Calculated properties

[PET-OMat-S (machine-learned potential)] niobium titanium silicide (NbTiSi) (space group I4/mmm, No. 139): G_VRH = 90.99 GPa, polycrystalline Young's modulus (Hill) = 229.1 GPa, elastic modulus C11 = 238.8 GPa, elastic modulus C12 = 122.8 GPa, elastic modulus C13 = 95.64 GPa, elastic modulus C33 = 325.6 GPa
[r²SCAN+rVV10] PtSBr2 (space group P21/m, No. 11), biaxial ε∥ = +2%, (100) plane: lowest optical phonon frequency at Γ (imaginary shown as negative) = 36.35 cm-1
[optB88-vdW] La-In compound LaIn (space group Imma, No. 74): electronic DOS in a window of about ±0.2 eV centered on the Fermi energy = 0.546 states/eV per atom, mean Fermi velocity ⟨vF⟩ = 4.611 10⁵ m/s
[PBEsol] B2NP (space group P-4m2, No. 115) (remark: without LO-TO splitting): highest-frequency Γ mode without LO–TO splitting = 910 cm-1
[PBEsol] Ti2CAs (space group R3m, No. 160): formation enthalpy = -0.94 eV/atom
[r²SCAN] cesium gold arsenide (Cs2AuAs) (space group Cmcm, No. 63), biaxial ε∥ = +1.5%, (001) plane: a-axis length = 11.30 angstrom, b-axis length = 7.935 angstrom, unit-cell edge length c = 6.695 angstrom, density ρ = 5.948 g cm⁻³, average nearest-neighbour interatomic distance = 3.111 angstrom, distance from gold to the closest atom in its first coordination shell = 2.505 angstrom
[MACE-MPA-0 (machine-learned potential)] Pb2Mn2S3Te (space group Pm, No. 6) (remark: not the ground state): lowest optical phonon frequency at Γ (imaginary shown as negative) = 26.18 cm-1
[PBEsol+SOC] VSnS2Te2 (space group P3m1, No. 156): net magnetic moment μ = 0.15 Bohr magnetons per atom